First-principles data

PtAuSb (C2/m, No. 12) by r²SCAN => permittivity at 633 nm (ε1) -13, permittivity at 633 nm (ε2) 23
Mg4Zn3Ga4 (P2/m, No. 10) by r²SCAN => shear modulus 18.3 GPa, Young's modulus 49.7 GPa, Poisson ratio 0.36, density 4.86 g/cm³, hydrostatic bulk modulus 52.3 GPa, universal anisotropy index 1.5
SrPt3As (I4mm) by r²SCAN => width of hyperbolic range 0.00 eV, mean interband ε2 from 800 to 2500 nm 33
BaMgPt2In (I-4m2, No. 119) by r²SCAN => mean Bader charge (Ba) 1.29 e, mean Bader charge (Mg) 1.54 e, mean Bader charge (Pt) -1.59 e, mean Bader charge (In) 0.34 e
C14H14N2O2S (P-1, No. 2) by r²SCAN+rVV10 => mean Bader charge (C) 0.18 e, mean Bader charge (H) 0.10 e, mean Bader charge (O) -1.20 e, mean Bader charge (N) -0.86 e, mean Bader charge (S) 0.26 e
Sr3Sn5 (Cmcm, No. 63) by r²SCAN => interband ε2 (3 eV) 13, interband ε2 (5 eV) 6.1
sodium scandium tetrafluoride (NaScF4) (P3_1, No. 144) by r²SCAN => calculated least direct gap 7.02 eV
Ca3MgIn12 (P4/mmm) by r²SCAN => mean Bader charge (Ca) 1.30 e, mean Bader charge (Mg) 1.48 e, mean Bader charge (In) -0.45 e